Calculated properties

Q: What does r2SCAN meta-GGA give for the (010) surface plane of triclinic CsVSSe2 in No. 2 (13.1 Å slab)?
A: The mean nearest-neighbour distance is 2.536 Å, the slab thickness between the outermost nuclei is 12.17 Å and the shortest interatomic distance is 2.197 Å.

Q: What does DFT (PBEsol) give for orthorhombic Ag2CrGaF8 in No. 65?
A: The calculated bandgap energy is 1.24 eV.

Q: What does mBEEF give for the (100) surface of RuPdO4 in Cmmm (9.5 Å film)?
A: The WF is 6.83 eV.

Task: estimate the DFT (PBEsol) result for hexagonal CoCu3 in No. 187.
Answer: c12 161.6 GPa, c13 104.0 GPa, c33 312.0 GPa, c44 52.36 GPa, maximum site-projected spin moment 1.579 μ_B and Hill-averaged Poisson ratio 0.338